First-principles data

Compound & Case & Method & Remark & Intrinsic switching field from the maximum slope of the energy path, forward [MV/cm] & Homogeneous-switching coercive field from the path's steepest slope, backward [MV/cm] \\
\hline
polar Pca2₁ phase of Hf0.5Zr0.5O2 with 3.12 cat.% Sr and compensating vacancies on 1.56% of O sites & (001) film at 0% biaxial strain, one quasi-random Zr16Hf15SrO63 cell, uniform polarization reversal through the tetragonal structure & r²SCAN+rVV10 & this method missed its lab check; real films switch at far lower fields & 11.7 & 8.0 \\
polar Pca2₁ phase of ZrO2 with 6.25 cat.% In and compensating vacancies on 1.56% of O sites & (111) film at 0% biaxial strain, one quasi-random Zr30In2O63 cell, uniform polarization reversal with the polar and spacer layers swapping roles & DFT-PBEsol & the same calculation in r2SCAN+rVV10 missed its lab check; real films switch at far lower fields & 8.2 & 7.5 \\
polar orthorhombic (Pca21) ZrO2 with Ce on 12.5% of the cation sites & (111) film at +2% biaxial strain, one quasi-random Zr28Ce4O64 cell, uniform polarization reversal with oxygen crossing the cation planes, through Pbcm & DFT (r2SCAN) & the same calculation in r2SCAN+rVV10 missed its lab check; real films switch at far lower fields & 14.0 & 14.1 \\
polar o-phase ZrO2 (Pca21, No. 29) with anion-site fractions of 3.12% N and 3.12% Cl & stress-free, Zr32O60N2Cl2 cell, uniform polarization reversal through the tetragonal structure & DFT-PBEsol & the same calculation in r2SCAN+rVV10 missed its lab check; real films switch at far lower fields & 11.3 & 9.4 \\
Pca2_1 HfO2:Ca with 3.12% Ca on the cation sublattice and 1.56% compensating plus 3.12% uncompensated V_O on the O sublattice & stress-free, one quasi-random Hf31CaO61 cell, uniform polarization reversal through the tetragonal structure & DFT (LDA) & the same calculation in r2SCAN+rVV10 missed its lab check; probably an upper bound; real films switch at far lower fields & 13.8 & 10.7 \\
polar orthorhombic (Pca21) Hf0.25Zr0.75O2 with Ti on 6.25% of the cation sites & stress-free, one quasi-random Zr23Hf7Ti2O64 cell, uniform polarization reversal through the tetragonal structure & DFT (LDA) & the same calculation in r2SCAN+rVV10 missed its lab check; real films switch at far lower fields & 11.3 & 12.0 \\
polar orthorhombic (Pca21) HfO2 with Ce on 12.5% of the cation sites & (001) film at 0% biaxial strain, one quasi-random Hf28Ce4O64 cell, uniform polarization reversal with oxygen crossing the cation planes, through Pbcm & DFT (r2SCAN) & the same calculation in r2SCAN+rVV10 missed its lab check; real films switch at far lower fields & 17.0 & 17.0 \\
polar orthorhombic ZrO2 (Pca2₁) with N on 3.12% of anion sites, charge-compensated by vacancies on 1.56% of O sites & (111) film at 0% biaxial strain, Zr32O61N2 cell, uniform polarization reversal with oxygen crossing the cation planes, through Pbcm & DFT (LDA) & the same calculation in r2SCAN+rVV10 missed its lab check; real films switch at far lower fields & 16.3 & 15.9 \\
polar orthorhombic (Pca21) HfO2 with Ti on 12.5% of the cation sites & (001) film at 0% biaxial strain, one quasi-random Hf28Ti4O64 cell, uniform polarization reversal with the polar and spacer layers swapping roles & DFT (LDA) & the same calculation in r2SCAN+rVV10 missed its lab check; real films switch at far lower fields & 22.5 & 22.8 \\
wurtzite ZnO with tin substituted on 2.08% of cation sites and a compensating cation-vacancy concentration of 2.08% of cation sites & stress-free, one quasi-random Zn46SnO48 cell, uniform polarization reversal through the layered hexagonal structure & DFT-PBEsol & the same calculation in r2SCAN+rVV10 missed its lab check; real films switch at far lower fields & 14.4 & 14.8 \\
Hf0.5Zr0.5O2 (Pca2₁) & (101) film at +1% biaxial strain, one quasi-random Hf16Zr16O64 cell, uniform polarization reversal through the tetragonal structure & r²SCAN+rVV10 & this method missed its lab check; real films switch at far lower fields & 13.8 & 13.8 \\
O-deficient orthorhombic Pca2_1 HfO2 with uncompensated vacancies on 3.12% of the O sites & (111) film at +2% biaxial strain, Hf32O62 cell, uniform polarization reversal with the polar and spacer layers swapping roles & r²SCAN+rVV10 & this method missed its lab check; another path to the same state is lower; real films switch at far lower fields & 16.1 & 13.2 \\